Simulation summary

Calculations on a complex of strontium at the hafnium position and an oxygen monovacancy in hafnium zirconate (Pc, no. 7) (polar orthorhombic phase, Hf and Zr in alternate (001) planes, charge -1, spin 1/2, on the O site with 2 Hf and 1 Zr at a mean 2.11 Å, about C1 symmetry, nucleus: Sr with 7 O at 2.33 to 2.89 Å, part of the defect, 3.67 Å from the atom with the most spin) with r2SCAN on HSE06 geometries yield an atomic spin population (Voronoi partitioning) of 0.153 electrons.
Calculations on an O atom (bonded to 3 In and 1 Ga; 3.61 Å from the defect) at interstitial H (charge -1; as H on metal; nearest metals In at 1.7 Å, Ga at 2.6 Å, In at 2.8 Å, In at 3.0 Å and In at 3.4 Å) in amorphous In-Ga-O with In:Ga = 2:1 with LAK on r2SCAN geometries (remark: such values missed their lab check; a learned potential made the glass; usually not the lowest form at this charge; includes a lasting rearrangement of the glass) yield a ¹⁷O C_Q of 3.56 MHz.
With rev-vdW-DF2//r2SCAN+rVV10, we obtain for the reaction O-AlMeCl* + O3 → O-AlCl(OOOMe)* (oxidant's insertion; following O-H* + AlMe2Cl → O-AlMeCl* + CH4; the grafted Al is bonded to one O and two OH of the surface) on hydroxylated α-Al2O3(0001), with 15.3 bridging OH per nm² (1.37 nm² cell) (remark: not checked against measurements; a barrierless path may exist; a higher saddle may lie on the way; one determinant describes ozone poorly; the saddle covers only a later part of the step) a TS energy vs. separated reactants of -1.25 eV.
With PBEsol on rescaled r2SCAN geometries, we obtain for one hydrogen atom introduced into the amorphous Ta50Si20N30 structure (in one cell, at the highest saddle of the easiest endless path, with nearby atoms Si 1.88, Ta 1.91, Ta 2.35 Å away, without zero-point energy) (remark: not checked against measurements; for H in metallic glasses such barriers are mostly above the measured ones; a learned potential made the glass) a per-atom activation energy of the permeation coefficient with H2 gas as the reference state of 0.63 eV and an activation energy for diffusion Qd of 0.95 eV.
With r2SCAN+rVV10 + harmonic transition-state theory on rescaled rev-vdW-DF2 geometries and vibrations, we obtain for inward diffusion of N at the Si-terminated C49-TiSi2(021) surface (axes a < c < b, the most weakly bound atom of an adsorbed layer of 4.9 N atoms/nm² (4 per cell), with the others left on the surface, from its most stable site up to 2.37 Å deep to that 2.37 to 4.73 Å deep) (remark: not checked against measurements; the real surface would probably be partly covered by its own adatoms) a common logarithm of the first-order rate constant (s⁻¹) at 200 °C of -17.5, a common logarithm of the first-order rate constant (s⁻¹) at 300 °C of -12.2 and a common logarithm of the first-order rate constant (s⁻¹) at 400 °C of -8.5.
Calculations on MgZnO2, Pmc2₁ phase, with 6.25% of Zn replaced by Sb (1.3 × 10^21 cm^-3) (ordered alloy, periodic array of neutral dopants, at the undoped r2SCAN lattice, site symmetry m, no spin-orbit coupling) with HSE06 on r2SCAN geometries (remark: this method missed its lab check; another form is close in energy, and other methods may prefer it; the mass is rough, as the band is strongly mixed) yield an electron optical mass of 0.618 mₑ and an intraband plasma frequency of 1.72 eV.
With optB88-vdW//rev-vdW-DF2, we obtain for the conversion of adsorbed CH2CHCHO and adsorbed oxygen into adsorbed CH2CHCO and adsorbed OH on Ni(111) (remark: the same calculation in rev-vdW-DF2 missed its lab check) an activation energy Ea (reference: reactants adsorbed separately) of 1.49 eV.
With HSE06 (relaxed in HSE06), we obtain for hydrogen interstitial defect in amorphous In-Sn-Zn oxide of metal composition In:Sn:Zn = 1:1:1 (150-atom sample no. 1) (remark: a learned potential made the glass; the activation energy is too high, to judge by measurements on In-Ga-Zn oxides) a long-range migration barrier from the lowest-energy site, charge state +1 of 1.61 eV.
Calculations on H2 on Al3Ta(110) with Al termination and an I precoverage of 2.9 per nm² (1.4 nm² cell) with RPBE//rev-vdW-DF2 (remark: the same calculation in rev-vdW-DF2 missed its lab check on clean surfaces) yield an energy of adsorption (negative = exothermic) of 0.03 eV and a shift in adsorption energy vs. the clean surface (positive if weaker) of 0.01 eV.
Calculations on Na on Ga's site in zinc-blende GaSb (F-43m) (charge -2, Na relaxed off the site, like an interstitial beside a vacancy, no free-carrier scattering, 1e20 defects/cm³) with r2SCAN + T-matrix and Boltzmann transport (remark: this method missed its lab check on dopants that give free carriers; the defect's scattering is probably a little low) yield a phonon thermal conductivity kph at 300 K for a Casimir length of 20 nm of 2.76 W/m·K, a phonon thermal conductivity kph at 300 K for a Casimir length of 100 nm of 4.55 W/m·K and a phonon thermal conductivity kph at 300 K for a Casimir length of 1000 nm of 7.43 W/m·K.
With r2SCAN+rVV10, we obtain for polar orthorhombic (Pca21) Hf0.5Zr0.5O2 with Y on 6.25% of the cation sites and P on 6.25% of the cation sites (stress-free, one quasi-random Hf14Zr14Y2P2O64 cell) a P effective coordination number of 4.0, a d_mean(P), bond length of 1.565 Å, an O effective coordination number of 3.0 and a d_mean(O), bond length of 2.057 Å.
With r2SCAN, we obtain for elemental iron (Im-3m, no. 229) (in shear on (110) along [001], other stresses relaxed) (remark: not checked against measurements; functionals differ widely for this metal; in PBEsol an instability sets in before the peak) an engineering shear strain at peak shear stress of 22.7 %.
With DD-PBE0 on HSE06 geometries, we obtain for a complex of calcium at the gallium position and nitrogen at the oxygen position in β-gallium sesquioxide (charge +3, spin 1/2, on the O site with 3 Ga at a mean 1.91 Å and the Ga site with 6 O at a mean 2.00 Å, about C1 symmetry, nucleus: Ca with 5 O at 2.13 to 2.33 Å, part of the defect, 3.39 Å from the atom with the most spin) (remark: the isotropic part lacks core polarization) an isotropic hyperfine coupling constant a_iso of ⁴³Ca of -0.24 MHz and an anisotropic ⁴³Ca hyperfine constant b (A∥ = a + 2b) of -0.22 MHz.
Calculations on WF6 adsorbed on Si-terminated tetragonal WSi2(112) precovered with 18.5 W per nm² (1.24 nm² cell) with r2SCAN+rVV10//rev-vdW-DF2 (remark: the same calculation in rev-vdW-DF2 missed its lab check on clean surfaces; an adsorbed state may be short-lived; it may split as it lands; the layer is metastable) yield an energy of adsorption (negative = exothermic) of -5.66 eV.
With ωB97X-D3(BJ), we obtain for the metathesis reaction MoHF5 + AlH3 → MoH2F4 + AlH2F in the gas phase a R_Mo–F (reacting bond in reactant 1) of 1.83 Å, a first-reactant Mayer bond order for the Mo–F bond that undergoes reaction of 0.94, a Hirshfeld partial charge on the Mo atom of the first reactant of 1.06 e, a R_Al–H (reacting bond in reactant 2) of 1.59 Å, a MBO(Al–H) for the reacting bond in the second reactant of 0.95 and a Hirshfeld partial charge on the Al atom of the second reactant of 0.49 e.
With r2SCAN ΔSCF on r2SCAN+rVV10 geometries, we obtain for a Cl atom (bonded to Ta, and to Hf of the surface; Cl-Ta 2.53 Å, Cl-surface Hf 2.89 Å) of intact adsorbed TaCl5 on hydroxylated monoclinic HfO2(-111) surface (2.3 terminal OH/nm², 2.3 bridging OH/nm²) (coverage 0.76 per nm²) (remark: not checked against measurements; a bond of the surface opens) a Cl 2p3/2 CLS relative to gas-phase TaCl5 (Cl bonded to Ta, averaged over 5 atoms) of -2.17 eV, an initial-state effect on the chlorine 2p3/2 binding-energy shift with respect to Cl bound to Ta in gas-phase TaCl5, an average over 5 such atoms of -1.07 eV and a screening contribution to the Cl 2p3/2 CLS with respect to Cl bonded to Ta in TaCl5(g), averaged over 5 such reference atoms of -1.10 eV.
Calculations on O_i close to the Si(001)–Si2N2O boundary (1.8 Å into the Si from interface 2, bonded to 2 Si at charge 0, bonded to 2 Si at charge -2) with HSE06 (remark: one site in one model) yield a spin-only total magnetic moment of the supercell, charge state 0 of 0.00 μB, a nearest-neighbor distance of the O atom, to Si, charge state 0 of 1.596 Å and a Q(O) from IAO analysis, charge state 0 of -0.92 e.
Calculations on an O atom (bonded to 3 Ga; 3.32 Å from the defect) at interstitial H (charge -1; as a hydroxyl; nearest metals Ga at 2.3 Å, Zn at 2.5 Å, Ga at 2.7 Å, Zn at 2.8 Å and Ga at 2.9 Å) in amorphous Ga-Zn-O with Ga:Zn = 2:1 with LAK on r2SCAN geometries (remark: such values missed their lab check; a learned potential made the glass; metals trap two of the electrons) yield a ¹⁷O C_Q of 5.38 MHz.
Calculations on an O atom (bonded to 4 In; 3.33 Å from the defect) at an O vacancy (charge 0; the missing O was bonded to 4 In; nearest metals In at 1.7 Å, In at 2.2 Å, In at 2.3 Å, In at 2.6 Å and In at 3.8 Å) in am-In2O3 with r2SCAN (remark: not checked against measurements; a learned potential made the glass; it may ionize in a larger cell; includes a lasting rearrangement of the glass; with the core hole its sign may differ) yield an O 1s XPS binding energy shift (initial-state approximation) referenced to the mean of all O sites in the defect-free film of 0.40 eV and an O 1s binding energy shift in the initial-state approximation, relative to the same atom without the defect of 0.15 eV.
With HSE06-D3//r2SCAN+rVV10, we obtain for CF adsorbed on the clean m-ZrO2(-111) surface (coverage 0.75 per nm², intact) (remark: not checked against measurements; at best metastable, as a reacted form is lower in r2SCAN+rVV10; a bond of the surface opens) an adsorption energy, defined as E(adsorbate/surface) − E(surface) − E(free adsorbate) of -2.71 eV.
Calculations on the second saddle point on the aqueous H2O2 oxidation pathway of the Ge-Si bond of Ge(SiH3)(OH)F-SiH3, a cluster model of SiGe (3 further explicit waters, etchant at 1 mol/L, multistep oxidation; at this point: Ge-Si breaks and 2 H transfers) with B3LYP-D4/C-PCM yield a Ge–Si(leaving group) distance of 2.710 Å and a magnitude of the imaginary frequency ν‡ of 604 cm-1.
Calculations on Mn diffusion along the Σ27 (115)[1-10] symmetric tilt grain boundary in fcc Cu with r2SCAN (remark: this method missed its lab check) yield a sum of migration energy along [1-10] and any defect formation energy of 1.53 eV and a sum of migration energy along [55-2] and any defect formation energy of 1.86 eV.
With r2SCAN+rVV10, we obtain for diamond(100)-(2×1), with one H on each dimer atom, after replacing 7.9 H per nm² by Br (1.01 nm² cell) (remark: this method missed its lab check on level shifts) a VBM of the upper half of the slab vs. vacuum of -6.24 eV and a lowest unoccupied eigenvalue of the upper half of the slab, aligned to the vacuum level of -2.07 eV.
Calculations on a complex of an aluminum substitutional and a zinc substitutional in elemental silicon (net spin 1 μB at charge 0 and 0 μB at charge -1) with HISS + one-dimensional multiphonon theory with HSE06 coupling (remark: from an extrapolated curve; other routes probably dominate; near or past the s-wave limit, so it only shows fast capture; such values missed their lab check badly, and real capture can be far faster) yield a direct NMP hole capture cross section, 300 K, charge state -1 of 1.2e-13 cm².
With r2SCAN ΔSCF, we obtain for an O atom (bonded to 2 Ti at 2.22 to 2.26 Å, 2 Hf at 2.26 Å and 1 La at 2.44 Å; bonded to the added La; 1.6 Å into the orthorhombic Hf0.5Zr0.5O2 from the electrode's outer plane that the polarization points towards) at La on Ti's site (0.3 Å outside the electrode's outer plane that the polarization points towards) in a stack of TiN(111)/o-Hf0.5Zr0.5O2/TiN(111) capacitor with 5.6 excess O atoms/nm² (remark: atoms' shifts narrowly missed their lab check; one small model of the interface; the oxide has a head-to-head domain wall; the oxide's binding energies are probably too high) an O 1s BE (vs. EF, calibrated to one measured line) of 531.08 eV.
Calculations on the aqueous half-reaction [Ru(NH3)6(H2O)]⁴⁺ + e⁻ ⇌ [Ru(NH3)6]³⁺ + H2O with ωB97M-V/SMD//B3LYP-D4 with 12 explicit outer waters (remark: the method's mean absolute error on like measurements is 0.19 V) yield a standard electrode potential relative to the standard hydrogen electrode (SHE) of 1.92 V.
Calculations on a Ga atom (bonded to 4 O; 3.55 Å from the defect) at interstitial H (charge -1; as H on metal; nearest metals Zn at 1.6 Å, Zn at 1.7 Å, Ga at 3.2 Å, Ga at 3.2 Å and Ga at 3.5 Å) in amorphous Ga-Zn-O with Ga:Zn = 1:1 with r2SCAN (remark: such values missed their lab check; a learned potential made the glass; usually not the lowest form at this charge; includes a lasting rearrangement of the glass) yield a C_Q (e²qQ/h) of ⁷¹Ga of -11.4 MHz and a η (EFG) of 0.58.
Calculations on the dissociation of adsorbed H2 into 2 adsorbed H on Al/Co-terminated CoAl(110) precovered with CH3 at 7.7 per nm² (0.91 nm² cell) with harmonic transition-state theory on optB88-vdW//rev-vdW-DF2 (remark: the same calculation in rev-vdW-DF2 missed its lab check on clean surfaces' barriers; it may split as it lands) yield a log10 of the rate constant of the forward reaction in s⁻¹ at 200 °C of -2.9, a log10 of the rate constant of the forward reaction in s⁻¹ at 300 °C of -0.7 and a log10 of the rate constant of the forward reaction in s⁻¹ at 400 °C of 0.9.
With harmonic transition-state theory on RPBE//rev-vdW-DF2, we obtain for the reaction Ru(EtCp)2* → Ru(cyclo[C(CH2CH3)CCHCHCH])(EtCp)* + H* on Ru(10-15) precovered with 11.8 H per nm² (1.69 nm² cell) (remark: an adsorbate's ring lies on the surface, and has nearly left its metal; an adsorbed state may be short-lived; may be too fast, as any rise to the separated fragments isn't counted; the reactant is unbound in this method, so this means little) a log10 of the rate constant of the forward reaction in s⁻¹ at 200 °C of 2.3, a log10 of the rate constant of the forward reaction in s⁻¹ at 300 °C of 4.3 and a log10 of the rate constant of the forward reaction in s⁻¹ at 400 °C of 5.7.
Calculations on a complex of yttrium at the calcium position and hydrogen in an interstitial position in fluorite calcium difluoride (charge 0, C4v symmetry, local vibrational mode: the 3rd highest of 3, mostly of atoms other than the defect's H) with r2SCAN (remark: may lie within the host's longitudinal optical band) yield a squared amplitude of the normalised mass-weighted eigenvector on one F atom at a distance of 2.35 Å from the defect H of 0.18, a fraction of the mode's kinetic energy on an F atom 2.36 Å from the defect's H (largest fraction among 3 such atoms) of 0.13, a fractional contribution to the mode's kinetic energy from the 2nd largest contributor of 3 fluorine atoms 2.36 Å from the defect's hydrogen of 0.09, a kinetic energy distribution (KED) fraction for the 3rd most contributing of 3 F atoms located 2.36 Å from the defect H of 0.09, a squared amplitude of the normalised mass-weighted eigenvector on one F atom at a distance of 2.61 Å from the defect H of 0.05 and a kinetic energy distribution (KED) fraction for the more strongly contributing of 2 F atoms located 2.62 Å from the defect H of 0.03.
With HISS, we obtain for germanium at the hafnium position in zircon-type hafnium(IV) silicate (net spin 1 μB at charge +1 and 0 μB at charge 0) (remark: this method missed its lab check) a (+/0) charge transition level above the VBM of 1.06 eV and a (+/0) charge transition level below the CBM of 7.14 eV.
With rev-vdW-DF2, we obtain for MoI4 adsorbed on (112)-oriented, Si-terminated tetragonal MoSi2 after prior adsorption of 8.1 Cl atoms/nm² (1.24 nm² cell) (remark: this method missed its lab check on clean surfaces; the surface itself rearranges; it may split as it lands; an adsorbed state may be short-lived; the layer has a lower arrangement that the search missed; may include a further rebuilding of the surface; it binds differently on the clean surface) a shift in adsorption energy vs. the clean surface (positive if weaker) of 2.85 eV.